At the r2SCAN+rVV10 level, the (100) surface of thallium palladium selenide Tl2PdSe2 [Pbam] (Tl termination above Se and Pd) shows an isotropic surface stress f (tensile positive) of 0.6 N/m.
According to r²SCAN, the (001) surface of La10S19 [P42/n] (ending in 2 S over S) has an isotropic surface stress f (tensile positive) of 2.4 N/m.
At the r²SCAN level, the (101) surface of intermetallic TaW3 [Immm] (half a plane of W termination above W and Ta) shows an isotropic surface stress f (tensile positive) of 3.6 N/m.
According to r²SCAN, the (001) surface of lanthanum osmium silicide LaOs2Si2 [I4/mmm] (half a plane of La termination above Si) has an isotropic surface stress f (tensile positive) of 0.4 N/m.
At the r²SCAN level, the (110) surface of barium iridium oxide Ba5Ir2O10 [C2221] (half a plane of Ba4O2 termination above O) shows an isotropic surface stress f (tensile positive) of 0.3 N/m.
At the r2SCAN+rVV10 level, the (10-10) surface of praseodymium cobalt iodide Pr2Co2I [P63/mmc] (Co2I termination above 4 Pr) shows an isotropic surface stress f (tensile positive) of 0.3 N/m.
According to r2SCAN+rVV10, the (100) surface of potassium niobium palladium telluride KNbPdTe3 [P21/m] (K termination above Te) has an isotropic surface stress f (tensile positive) of -0.1 N/m.
According to r2SCAN+rVV10, the (101) surface of Y2Se2S [Immm] (YSe termination above S) has an isotropic surface stress f (tensile positive) of 0.9 N/m.